Computed values

[r²SCAN] BaPd2Si2 (space group Cmcm), (111) surface, terminated by Si over Pd: specific surface energy = 1.13 J m⁻²
[r2SCAN+rVV10 with HSE06 band edges] ordered ZnTe0.8S0.2 (space group Imm2), Eu-for-Zn substitution, lattice site 2a (0 0 0), growth environment most favourable for its incorporation: defect formation energy at the valence band maximum (q = 0) = 0.80 eV, defect formation energy at the valence band maximum (q = -1) = 3.62 eV